DFT results

## Ta$_{3}$Nb$_{3}$PN$_{5}$ [C2]
PBEsol results
density of states within about 0.4 eV of the Fermi level: 0.105 states/eV per atom
energy of mixing from TaNbP2 and TaNbN2 in the C2 structure: 176.3 meV/atom

## V$_{2}$N$_{3}$ [P$\bar{3}$m1], point defect Ni$_{V}$, site fraction 1/14
r2SCAN results
density of states within about 0.4 eV of the Fermi level: 0.435 states/eV per atom

## SrCaTiRuO6 [Pmmm]
PBE results
density of states within about 0.4 eV of the Fermi level: 0.363 states/eV per atom
spin polarisation near the Fermi level: -2.33 %
largest spin moment on one atom: 0.119 μB

## MoSi$_{3}$C$_{4}$ [Cm], point defect V$_{Si}$[0] (site 3 of 6), supercell size: 32 atoms
r2SCAN results
density of states within about 0.4 eV of the Fermi level: 0.313 states/eV per atom

## MoAl12 [Im-3]
PBEsol results
density of states within about 0.4 eV of the Fermi level: 0.319 states/eV per atom

## Sn$_{2}$WMoS$_{8}$ [Pmm2], point defect Al$_{Sn}$ (site 1 of 2), site fraction 1/4
r2SCAN+SOC results
density of states within about 0.4 eV of the Fermi level: 0.338 states/eV per atom

## LuFeGaO4 [R3m], neutral H interstitial, 28-atom cell
PBE results
remark: doubtful
density of states within about 0.4 eV of the Fermi level: 0.220 states/eV per atom
spin polarisation near the Fermi level: -90.19 %
largest spin moment on one atom: 3.626 μB

## Na2Au [I4/mcm], Cd substituting for Na, 1 in 16
LDA results
density of states within about 0.4 eV of the Fermi level: 0.297 states/eV per atom

## Au5CuSn6 [P-3m1], neutral Sn vacancy (site 1 of 3), 36-atom cell
r2SCAN+rVV10 results
density of states within about 0.4 eV of the Fermi level: 0.340 states/eV per atom

## CdO [Fm-3m], neutral Cd vacancy, 32-atom cell
PBE+U results
remark: doubtful
density of states within about 0.4 eV of the Fermi level: 0.328 states/eV per atom

## HfZr$_{3}$N$_{4}$ [P$\bar{1}$], point defect C$_{N}$ (site 5 of 5), site fraction 1/16
PBEsol results
density of states within about 0.4 eV of the Fermi level: 0.310 states/eV per atom

## InAu$_{2}$Bi [P$\bar{6}$m2]
r2SCAN results
density of states within about 0.4 eV of the Fermi level: 0.340 states/eV per atom